First-principles data

At the r2SCAN level, Zn2BaAs2 (space group P-3m1) shows a theoretical density of 5.76 g/cc, an energy relative to competing phases of 39 meV per atom and a cohesion energy of 2.94 eV/atom. According to r2SCAN+rVV10, Pd15MnSe31I (space group P1) has a calculated energy gap of 0.0 eV. At the r2SCAN level, a (110) slab of CuMn3 (space group P4/nmm) shows a surface energy per unit area of 1.5 J m-2. At the r2SCAN level, Zr2ScS (space group P4_2/n) shows an E_f of -0.9 eV/atom.